We ran r²SCAN + spin-orbit coupling on electrons in Ag2As3 [C2/m] (remark: The undoped crystal's own electrons and holes change the coefficient by 10 μV/K or more up to 10¹⁹ per cm³ at 600 K and up to 10¹⁹ at 900 K, and the second set's often at heavier doping and lower temperature too. Those values hang on the gap, and on giving electrons and holes the same relaxation time. r2SCAN usually makes a gap too narrow. HSE06 gives these bands a gap of 0.75 eV) and found that its thermoelectric power (TEP) at 900 K with doping of 1e+18 per cubic centimetre is -153 μV/K, its thermoelectric power (TEP) at 900 K with doping of 1e+19 per cubic centimetre is -219 μV/K, its thermoelectric power (TEP) at 900 K with doping of 1e+20 per cubic centimetre is -216 μV/K and its thermoelectric power (TEP) at 900 K with doping of 1e+21 per cubic centimetre is -71 μV/K.
When conduction-band electrons in chalcopyrite BeSiP2 is calculated with HSE06 + spin-orbit coupling, the thermoelectric power (TEP) at 900 K with doping of 1e+18 per cubic centimetre is -634 μV/K, the thermoelectric power (TEP) at 900 K with doping of 1e+19 per cubic centimetre is -437 μV/K, the thermoelectric power (TEP) at 900 K with doping of 1e+20 per cubic centimetre is -245 μV/K and the thermoelectric power (TEP) at 900 K with doping of 1e+21 per cubic centimetre is -97 μV/K.
When holes in the valence band of normal spinel Mg2SnO4 [Fd-3m] is calculated with HSE06 + spin-orbit coupling, the thermoelectric power (TEP) at 900 K with doping of 1e+18 per cubic centimetre is 855 μV/K, the thermoelectric power (TEP) at 900 K with doping of 1e+19 per cubic centimetre is 657 μV/K, the thermoelectric power (TEP) at 900 K with doping of 1e+20 per cubic centimetre is 459 μV/K and the thermoelectric power (TEP) at 900 K with doping of 1e+21 per cubic centimetre is 263 μV/K.
We ran r²SCAN + spin-orbit coupling on holes in CaZn7O8 [P3m1] and found that its thermoelectric power (TEP) at 900 K with doping of 1e+18 per cubic centimetre is 819 μV/K, its thermoelectric power (TEP) at 900 K with doping of 1e+19 per cubic centimetre is 622 μV/K, its thermoelectric power (TEP) at 900 K with doping of 1e+20 per cubic centimetre is 424 μV/K and its thermoelectric power (TEP) at 900 K with doping of 1e+21 per cubic centimetre is 228 μV/K.
When holes in the valence band of Ta2Rh2InSb [I-42d] is calculated with HSE06 + spin-orbit coupling, the thermoelectric power (TEP) at 900 K with doping of 1e+18 per cubic centimetre is 687 μV/K, the thermoelectric power (TEP) at 900 K with doping of 1e+19 per cubic centimetre is 507 μV/K, the thermoelectric power (TEP) at 900 K with doping of 1e+20 per cubic centimetre is 315 μV/K and the thermoelectric power (TEP) at 900 K with doping of 1e+21 per cubic centimetre is 155 μV/K.
When conduction-band electrons in Ca3AlAs3 [Pnma] is calculated with r²SCAN + spin-orbit coupling, the thermoelectric power (TEP) at 900 K with doping of 1e+18 per cubic centimetre is -547 μV/K, the thermoelectric power (TEP) at 900 K with doping of 1e+19 per cubic centimetre is -358 μV/K and the thermoelectric power (TEP) at 900 K with doping of 1e+20 per cubic centimetre is -171 μV/K.
When holes in Cu2SiTe2Se [Cmc21] is calculated with r²SCAN + spin-orbit coupling (remark: The undoped crystal's own electrons and holes change the coefficient by 10 μV/K or more up to 10¹⁹ per cm³ at 600 K and up to 10²⁰ at 900 K, and the second set's often at heavier doping and lower temperature too. Those values, of which some even have their sign reversed, hang on the gap, and on giving electrons and holes the same relaxation time. r2SCAN usually makes a gap too narrow. HSE06 gives these bands a gap of 0.94 eV), the thermoelectric power (TEP) at 900 K with doping of 1e+18 per cubic centimetre is -54 μV/K, the thermoelectric power (TEP) at 900 K with doping of 1e+19 per cubic centimetre is 77 μV/K, the thermoelectric power (TEP) at 900 K with doping of 1e+20 per cubic centimetre is 291 μV/K and the thermoelectric power (TEP) at 900 K with doping of 1e+21 per cubic centimetre is 131 μV/K.
We ran HSE06 + spin-orbit coupling on electrons in Y2O2(CN2) [P-3m1] and found that its thermoelectric power (TEP) at 900 K with doping of 1e+18 per cubic centimetre is -627 μV/K, its thermoelectric power (TEP) at 900 K with doping of 1e+19 per cubic centimetre is -429 μV/K, its thermoelectric power (TEP) at 900 K with doping of 1e+20 per cubic centimetre is -240 μV/K and its thermoelectric power (TEP) at 900 K with doping of 1e+21 per cubic centimetre is -105 μV/K.
When conduction-band electrons in NaNbN2 [R-3m] is calculated with HSE06 + spin-orbit coupling, the thermoelectric power (TEP) at 900 K with doping of 1e+18 per cubic centimetre is -717 μV/K, the thermoelectric power (TEP) at 900 K with doping of 1e+19 per cubic centimetre is -519 μV/K, the thermoelectric power (TEP) at 900 K with doping of 1e+20 per cubic centimetre is -325 μV/K and the thermoelectric power (TEP) at 900 K with doping of 1e+21 per cubic centimetre is -162 μV/K.
When conduction-band electrons in Mg2SeS [P-4m2] is calculated with r²SCAN + spin-orbit coupling, the thermoelectric power (TEP) at 900 K with doping of 1e+18 per cubic centimetre is -486 μV/K, the thermoelectric power (TEP) at 900 K with doping of 1e+19 per cubic centimetre is -293 μV/K and the thermoelectric power (TEP) at 900 K with doping of 1e+20 per cubic centimetre is -138 μV/K.
When conduction-band electrons in Sr3Si2B6O16 [P-1] is calculated with r²SCAN + spin-orbit coupling, the thermoelectric power (TEP) at 900 K with doping of 1e+18 per cubic centimetre is -566 μV/K, the thermoelectric power (TEP) at 900 K with doping of 1e+19 per cubic centimetre is -369 μV/K, the thermoelectric power (TEP) at 900 K with doping of 1e+20 per cubic centimetre is -187 μV/K and the thermoelectric power (TEP) at 900 K with doping of 1e+21 per cubic centimetre is -87 μV/K.
When holes in the valence band of KGaH2 [Cmcm] is calculated with HSE06 + spin-orbit coupling, the thermoelectric power (TEP) at 900 K with doping of 1e+18 per cubic centimetre is 699 μV/K, the thermoelectric power (TEP) at 900 K with doping of 1e+19 per cubic centimetre is 500 μV/K, the thermoelectric power (TEP) at 900 K with doping of 1e+20 per cubic centimetre is 300 μV/K and the thermoelectric power (TEP) at 900 K with doping of 1e+21 per cubic centimetre is 88 μV/K.
We ran r²SCAN + spin-orbit coupling on conduction-band electrons in C3H9Li2NO7S [P-1] (remark: The electrons are so heavy that they may hop rather than move in bands, which the calculation assumes) and found that its thermoelectric power (TEP) at 900 K with doping of 1e+18 per cubic centimetre is -750 μV/K, its thermoelectric power (TEP) at 900 K with doping of 1e+19 per cubic centimetre is -552 μV/K, its thermoelectric power (TEP) at 900 K with doping of 1e+20 per cubic centimetre is -352 μV/K and its thermoelectric power (TEP) at 900 K with doping of 1e+21 per cubic centimetre is -146 μV/K.
When holes in the valence band of CaPdSeO6 [P312] is calculated with r²SCAN + spin-orbit coupling, the thermoelectric power (TEP) at 900 K with doping of 1e+18 per cubic centimetre is 849 μV/K, the thermoelectric power (TEP) at 900 K with doping of 1e+19 per cubic centimetre is 651 μV/K, the thermoelectric power (TEP) at 900 K with doping of 1e+20 per cubic centimetre is 453 μV/K and the thermoelectric power (TEP) at 900 K with doping of 1e+21 per cubic centimetre is 256 μV/K.
When holes in SrAg2O2 [I41/amd] is calculated with HSE06 + spin-orbit coupling, the thermoelectric power (TEP) at 900 K with doping of 1e+18 per cubic centimetre is 777 μV/K, the thermoelectric power (TEP) at 900 K with doping of 1e+19 per cubic centimetre is 578 μV/K, the thermoelectric power (TEP) at 900 K with doping of 1e+20 per cubic centimetre is 381 μV/K and the thermoelectric power (TEP) at 900 K with doping of 1e+21 per cubic centimetre is 194 μV/K.
When holes in the valence band of C [R-3m] is calculated with r²SCAN + spin-orbit coupling (remark: The undoped crystal's own electrons and holes change the coefficient by 10 μV/K or more up to 10²⁰ per cm³ at 300 K, up to 10²⁰ at 600 K and up to 10²⁰ at 900 K, and the second set's often at heavier doping and lower temperature too. Those values, of which some even have their sign reversed, hang on the overlap, and on giving electrons and holes the same relaxation time. r2SCAN can close a real gap. HSE06 gives these bands no gap), the thermoelectric power (TEP) at 900 K with doping of 1e+18 per cubic centimetre is -2 μV/K, the thermoelectric power (TEP) at 900 K with doping of 1e+19 per cubic centimetre is 2 μV/K, the thermoelectric power (TEP) at 900 K with doping of 1e+20 per cubic centimetre is 39 μV/K and the thermoelectric power (TEP) at 900 K with doping of 1e+21 per cubic centimetre is 48 μV/K.
When holes in the valence band of PbZr3O7 [P2_1/m] is calculated with HSE06 + spin-orbit coupling, the thermoelectric power (TEP) at 900 K with doping of 1e+18 per cubic centimetre is 749 μV/K, the thermoelectric power (TEP) at 900 K with doping of 1e+19 per cubic centimetre is 550 μV/K, the thermoelectric power (TEP) at 900 K with doping of 1e+20 per cubic centimetre is 352 μV/K and the thermoelectric power (TEP) at 900 K with doping of 1e+21 per cubic centimetre is 153 μV/K.
We ran HSE06 + spin-orbit coupling on holes in the valence band of Hf3ZrO8 [P1] and found that its thermoelectric power (TEP) at 900 K with doping of 1e+18 per cubic centimetre is 828 μV/K, its thermoelectric power (TEP) at 900 K with doping of 1e+19 per cubic centimetre is 629 μV/K, its thermoelectric power (TEP) at 900 K with doping of 1e+20 per cubic centimetre is 432 μV/K and its thermoelectric power (TEP) at 900 K with doping of 1e+21 per cubic centimetre is 243 μV/K.
We ran r²SCAN + spin-orbit coupling on holes in the valence band of C7H5KOS [C2/c] (remark: The holes are so heavy that they may hop rather than move in bands, which the calculation assumes) and found that its thermoelectric power (TEP) at 900 K with doping of 1e+18 per cubic centimetre is 812 μV/K, its thermoelectric power (TEP) at 900 K with doping of 1e+19 per cubic centimetre is 614 μV/K, its thermoelectric power (TEP) at 900 K with doping of 1e+20 per cubic centimetre is 415 μV/K and its thermoelectric power (TEP) at 900 K with doping of 1e+21 per cubic centimetre is 215 μV/K.
When conduction-band electrons in gudmundite (FeSbS) is calculated with r²SCAN + spin-orbit coupling (remark: The undoped crystal's own electrons and holes change the coefficient by 10 μV/K or more up to 10¹⁸ per cm³ at 600 K and up to 10²⁰ at 900 K, and the second set's often at heavier doping and lower temperature too. Those values hang on the gap, and on giving electrons and holes the same relaxation time. r2SCAN usually makes a gap too narrow), the thermoelectric power (TEP) at 900 K with doping of 1e+18 per cubic centimetre is -151 μV/K, the thermoelectric power (TEP) at 900 K with doping of 1e+19 per cubic centimetre is -312 μV/K, the thermoelectric power (TEP) at 900 K with doping of 1e+20 per cubic centimetre is -460 μV/K and the thermoelectric power (TEP) at 900 K with doping of 1e+21 per cubic centimetre is -276 μV/K.
We ran r²SCAN + spin-orbit coupling on conduction-band electrons in CaIn2 [P6_3/mmc] (remark: The undoped crystal's own electrons and holes change the coefficient by 10 μV/K or more up to 10²¹ per cm³ at 300 K, up to 10²¹ at 600 K and up to 10²¹ at 900 K, and the second set's often at heavier doping and lower temperature too. Those values hang on the overlap, and on giving electrons and holes the same relaxation time. r2SCAN can close a real gap. HSE06 gives these bands no gap) and found that its thermoelectric power (TEP) at 900 K with doping of 1e+18 per cubic centimetre is -38 μV/K, its thermoelectric power (TEP) at 900 K with doping of 1e+19 per cubic centimetre is -38 μV/K, its thermoelectric power (TEP) at 900 K with doping of 1e+20 per cubic centimetre is -42 μV/K and its thermoelectric power (TEP) at 900 K with doping of 1e+21 per cubic centimetre is -54 μV/K.
We ran HSE06 + spin-orbit coupling on holes in La2Zr2O5Se2 [I4/mmm] and found that its thermoelectric power (TEP) at 900 K with doping of 1e+18 per cubic centimetre is 580 μV/K, its thermoelectric power (TEP) at 900 K with doping of 1e+19 per cubic centimetre is 383 μV/K, its thermoelectric power (TEP) at 900 K with doping of 1e+20 per cubic centimetre is 194 μV/K and its thermoelectric power (TEP) at 900 K with doping of 1e+21 per cubic centimetre is 84 μV/K.
When conduction-band electrons in 4M-YSeF is calculated with r²SCAN + spin-orbit coupling, the thermoelectric power (TEP) at 900 K with doping of 1e+18 per cubic centimetre is -712 μV/K, the thermoelectric power (TEP) at 900 K with doping of 1e+19 per cubic centimetre is -514 μV/K, the thermoelectric power (TEP) at 900 K with doping of 1e+20 per cubic centimetre is -316 μV/K and the thermoelectric power (TEP) at 900 K with doping of 1e+21 per cubic centimetre is -122 μV/K.
When holes in Ge3AsP2 [C2/m] is calculated with HSE06 + spin-orbit coupling, the thermoelectric power (TEP) at 900 K with doping of 1e+18 per cubic centimetre is 560 μV/K, the thermoelectric power (TEP) at 900 K with doping of 1e+19 per cubic centimetre is 390 μV/K, the thermoelectric power (TEP) at 900 K with doping of 1e+20 per cubic centimetre is 198 μV/K and the thermoelectric power (TEP) at 900 K with doping of 1e+21 per cubic centimetre is 51 μV/K.
We ran HSE06 + spin-orbit coupling on conduction-band electrons in MgBeSe2 [I-42d] and found that its thermoelectric power (TEP) at 900 K with doping of 1e+18 per cubic centimetre is -527 μV/K, its thermoelectric power (TEP) at 900 K with doping of 1e+19 per cubic centimetre is -332 μV/K and its thermoelectric power (TEP) at 900 K with doping of 1e+20 per cubic centimetre is -165 μV/K.
We ran HSE06 + spin-orbit coupling on conduction-band electrons in Ba2ZrTiS6 [R-3m] and found that its thermoelectric power (TEP) at 900 K with doping of 1e+18 per cubic centimetre is -298 μV/K, its thermoelectric power (TEP) at 900 K with doping of 1e+19 per cubic centimetre is -311 μV/K, its thermoelectric power (TEP) at 900 K with doping of 1e+20 per cubic centimetre is -158 μV/K and its thermoelectric power (TEP) at 900 K with doping of 1e+21 per cubic centimetre is -84 μV/K.
When holes in IOF3 [P212121] is calculated with r²SCAN + spin-orbit coupling, the thermoelectric power (TEP) at 900 K with doping of 1e+18 per cubic centimetre is 733 μV/K, the thermoelectric power (TEP) at 900 K with doping of 1e+19 per cubic centimetre is 535 μV/K, the thermoelectric power (TEP) at 900 K with doping of 1e+20 per cubic centimetre is 338 μV/K and the thermoelectric power (TEP) at 900 K with doping of 1e+21 per cubic centimetre is 155 μV/K.
When electrons in YAuGe [P63mc] is calculated with HSE06 + spin-orbit coupling, the thermoelectric power (TEP) at 900 K with doping of 1e+18 per cubic centimetre is -14 μV/K, the thermoelectric power (TEP) at 900 K with doping of 1e+19 per cubic centimetre is -16 μV/K, the thermoelectric power (TEP) at 900 K with doping of 1e+20 per cubic centimetre is -27 μV/K and the thermoelectric power (TEP) at 900 K with doping of 1e+21 per cubic centimetre is -83 μV/K.
We ran r²SCAN + spin-orbit coupling on holes in the valence band of BiP3O9 [P2_1/c] and found that its thermoelectric power (TEP) at 900 K with doping of 1e+18 per cubic centimetre is 736 μV/K, its thermoelectric power (TEP) at 900 K with doping of 1e+19 per cubic centimetre is 538 μV/K, its thermoelectric power (TEP) at 900 K with doping of 1e+20 per cubic centimetre is 340 μV/K and its thermoelectric power (TEP) at 900 K with doping of 1e+21 per cubic centimetre is 146 μV/K.
When holes in HfTi2Pd4As4 [Pm] is calculated with r²SCAN + spin-orbit coupling (remark: The undoped crystal's own electrons and holes change the coefficient by 10 μV/K or more up to 10²⁰ per cm³ at 300 K, up to 10²¹ at 600 K and up to 10²¹ at 900 K, and the second set's often at heavier doping and lower temperature too. Those values, of which some even have their sign reversed, hang on the overlap, and on giving electrons and holes the same relaxation time. r2SCAN can close a real gap. HSE06 gives these bands no gap), the thermoelectric power (TEP) at 900 K with doping of 1e+18 per cubic centimetre is 27 μV/K, the thermoelectric power (TEP) at 900 K with doping of 1e+19 per cubic centimetre is 28 μV/K, the thermoelectric power (TEP) at 900 K with doping of 1e+20 per cubic centimetre is 32 μV/K and the thermoelectric power (TEP) at 900 K with doping of 1e+21 per cubic centimetre is 58 μV/K.
We ran r²SCAN + spin-orbit coupling on holes in the valence band of Mg2Al2S5 [P-3m1] and found that its thermoelectric power (TEP) at 900 K with doping of 1e+18 per cubic centimetre is 739 μV/K, its thermoelectric power (TEP) at 900 K with doping of 1e+19 per cubic centimetre is 541 μV/K, its thermoelectric power (TEP) at 900 K with doping of 1e+20 per cubic centimetre is 343 μV/K and its thermoelectric power (TEP) at 900 K with doping of 1e+21 per cubic centimetre is 149 μV/K.
We ran HSE06 + spin-orbit coupling on holes in the valence band of CsAgCl3 [I4/mmm] and found that its thermoelectric power (TEP) at 900 K with doping of 1e+18 per cubic centimetre is -11 μV/K, its thermoelectric power (TEP) at 900 K with doping of 1e+19 per cubic centimetre is -11 μV/K, its thermoelectric power (TEP) at 900 K with doping of 1e+20 per cubic centimetre is -10 μV/K and its thermoelectric power (TEP) at 900 K with doping of 1e+21 per cubic centimetre is 13 μV/K.